Computed values

Ca-Sn codoped zincblende AlN with 8.33% and 8.33% of the cations replaced, respectively, stress-free, Al40Ca4Sn4N48 SQS supercell, one configuration by r2SCAN+rVV10 → ECN of N 3.7, mean bond length around N 1.917 Å